Calculated properties

DD-r2SCAN predicts that a complex of an interstitial H atom and a monovacancy in diamond cubic Si in Fd-3m (net spin 0 μB at charge +1 and 1 μB at charge 0) has a mass-weighted displacement ΔQ between the charge states (+1/0) of 3.66 amu^½ Å and a largest displacement of an atom between the charge states (+1/0) of 0.35 Å.
DFT-PBEsol gives interstitial H at the (114)[1-10] symmetric tilt grain boundary in C11b WSi2 (one solute atom per 0.82 nm²) (remark: not checked against measurements) a segregation energy from an interstitial site in bulk WSi2 (negative if bound) (most stable site) of -1.04 eV.
r2SCAN on r2SCAN+rVV10 geometries gives a surface Ir atom (bonded to 9 Ir, and to C and Ru of the adsorbate; 0.2 Å above the adsorbate-free surface's top heavy atom; one of 2 alike) beside intact adsorbed RuCp2 on uncovered (111) face of iridium (coverage 0.98 per nm²) (remark: partly dissociated, with a bond stretched by over 18%; at best metastable, as a reacted form is lower) a Bader charge of Ir (ground state) of -0.03 e, a Bader charge of Ir (with the core hole, counting its charge) of -0.18 e and a range of the initial-state Ir 4f7/2 shifts over the like atoms (highest less lowest) of 0.08 eV.
r2SCAN+rVV10 gives the reaction Hf-O-H* + Sn(NMe2)4 → Hf-O-Sn(NMe2)3* + HNMe2 (next cycle's ligand exchange; following O-H* + HfCl4 → O-HfCl3* + HCl and then O-HfCl3* + H2O → O-HfCl2(OH)* + HCl and then O-HfCl2(OH)* + H2O → O-HfCl(OH)2* + HCl and then O-HfCl(OH)2* + H2O → O-Hf(OH)3* + HCl; the grafted Hf is bonded to one O and one OH of the surface) on α-cristobalite SiO2(101) terminated by 4.9 non-geminal single silanol groups per nm² (1.63 nm² cell) a length of the new Sn-O bond in the product of 2.04 Å.
r2SCAN+rVV10 gives the reaction RuO4 → RuO3* + O* at a full inhibitor layer of pyridine (bound by pyridine → C5H4N* + ½ H2; 4.7 per nm²), less one molecule per cell, on clean (111) facet of Cu (1.48 nm² cell) a Bader charge of the reacting Ru atom at the transition state of 1.51 e and a Bader charge of the reacting O atom at the transition state of -1.05 e.
r2SCAN+rVV10//rev-vdW-DF2 predicts that the reaction SiH3I* → SiH2I* + H* on Si-terminated TiSi(210) (axes b < c < a) (remark: not checked against measurements) has a reaction energy (each species adsorbed separately) of 0.08 eV.
LAK + Boltzmann transport with a constant relaxation time predicts that Lu5Tl3 in P63/mcm (r2SCAN structure) (remark: the same calculation in r2SCAN missed its lab check on Hall coefficients for a constant mean free path; the mean Hall coefficient's sign depends on the scattering that is assumed) has an ordinary weak-field Hall coefficient at 295 K (negative if electron-like) (field along a) of -7.84 ×10⁻¹⁰ m³/C, an ordinary weak-field Hall coefficient at 295 K (negative if electron-like) (field along c) of 0.550 ×10⁻¹⁰ m³/C and an ordinary weak-field Hall coefficient at 295 K (negative if electron-like) (averaged over directions) of -5.04 ×10⁻¹⁰ m³/C.
ωB97X-D3(BJ) gives gaseous Se(SiMe3)2⁺ (doublet, cation of: bis(trimethylsilyl)selenium) a zero-point energy of 6.142 eV.
RPBE on rescaled r2SCAN geometries gives F at a vacancy trap site in cubic Mo in Im-3m (vacancies in equilibrium, under 1 bar of F2, if no compound forms) (remark: not checked against measurements) a log10 of the solubility in F atoms per host atom (100 °C) of -22.6, a log10 of the solubility in F atoms per host atom (400 °C) of -13.9 and a log10 of the solubility in F atoms per host atom (800 °C) of -9.8.
LAK on r2SCAN geometries predicts that a Ga atom (neighbours O at 1.85, 1.86, 1.91 and 1.94 Å; H at 1.95 Å; nearest metal In at 2.99 Å; 1.92 Å from the defect) at an O vacancy holding one H (charge 0; as H on metal; the missing O was bonded to 2 Ga and 1 Zn; nearest metals Ga at 1.9 Å, Zn at 1.9 Å, Ga at 2.5 Å, Ga at 3.2 Å and In at 3.4 Å) in non-crystalline In–Ga–Zn oxide with [In]:[Ga]:[Zn] = 1:3:2 (remark: a learned potential made the glass; this form is never the stable one in HSE06) has a net s spin on the atom (in its PAW sphere) of 0.004 electrons, a net p spin on the atom (in its PAW sphere) of 0.005 electrons and a net d spin on the atom (in its PAW sphere) of 0.002 electrons.
DFT-PBEsol gives a homoepitaxial Ru adatom at the A step of Ru(0001) (square microfacet, Bi in every third edge site) (remark: the adatom is metastable, as it's lower once it enters or rearranges the surface; functionals disagree on its spin; the added element's arrangement is assumed) an energy at the step's foot relative to the terrace of -1.266 eV.
r2SCAN+rVV10 gives a Pca2_1 Hf0.5Zr0.5O2 (011) slab in vacuum (10 cation layers) (polar axis c, Hf and Zr in alternate planes, bare) (remark: not checked against measurements; it may have no barrier to the lower form; only metastable) a mean bond length in cation layer 1 (counted from the polarization's positive face) of 2.039 Å, a mean bond length in cation layer 2 (counted from the polarization's positive face) of 2.122 Å, a mean bond length in cation layer 3 (counted from the polarization's positive face) of 2.129 Å, a mean bond length in cation layer 4 (counted from the polarization's positive face) of 2.130 Å, a mean bond length in cation layer 5 (counted from the polarization's positive face) of 2.127 Å and a mean bond length in cation layer 6 (counted from the polarization's positive face) of 2.124 Å.